Calculated properties

rev-vdW-DF2 gives trigonal TaMoS2Se2 (space group P3m1) a volume of 19.9 Å³ per atom.
DFT-r2SCAN gives orthorhombic SnCoVO4 (space group Imma) a net magnetic moment of 0.01 μB per atom.
MACE-MPA-0 (machine-learned potential) predicts that Zr4CoHg (space group I422) has a lowest optical phonon at the zone centre (negative if imaginary) of 28.93 cm⁻¹.
PET-OMat-S (machine-learned potential) predicts that monoclinic GaAl2PAs2 (space group Cm) has a lowest optical phonon at the zone centre (negative if imaginary) of 85.14 cm⁻¹.